Formula & System & Functional & Remark & Binding energy (positive if bound) relative to interstitial F 5.3 Å into the Si (Fermi level at the VBM of Si) [eV] \\
\hline
regular Si-Si bond with an added F atom near the Si$_4$O$_5$N$_2$/Si(001) interface & distance from interface 2 into the amorphous Si$_4$O$_5$N$_2$: 0.1 Å & HSE & one site in one model; a lower state of another sort isn't counted; not checked against measurements & 0.67 \\